Computed values

formula & symmetry & case & functional & result \\
\hline
NaPtB & P-6m2 & wavelength: 633, thickness: 10 & PBEsol & contrast of the reflectance between polarisations at 633 nm 73 points; redness a* less yellowness b* 34 \\
Sr$_{14}$C$_{38}$P$_7$ & P$\bar{3}$, no. 147 & wavelength: 633, thickness: 10 & r²SCAN & contrast of the reflectance between polarisations at 633 nm 8 points \\
KCu$_2$S$_2$ (potassium copper sulfide) & Pnnm, no. 58 & wavelength: 633, thickness: 10 & r²SCAN & contrast of the reflectance between polarisations at 633 nm 61 points \\
Pd$_8$Pt$_{11}$Zn$_5$ intermetallic & P4/mmm, no. 123 & - & r²SCAN & contrast of the reflectance between polarisations at 633 nm 2 points; mean ε2 of the transitions between bands from 800 to 2500 nm 61.6; mean absorption of a small sphere in water from 700 to 1350 nm 3.1 μm² per μm³; mean absorption of a small sphere in water from 400 to 700 nm 16.0 μm² per μm³ \\
Ba$_2$RhO$_4$ (barium rhodium oxide) & I4/mmm, no. 139 & wavelength: 633, thickness: 200 & PBEsol & contrast of the reflectance between polarisations at 633 nm 4 points \\